Computed values

## Si3Y4Zn (#123)
PBEsol results
bulk modulus B_0: 77 GPa

## AgCuIn2Se4 (#82), 4 GPa
r2SCAN results
mean atomic volume: 25 Å³ per atom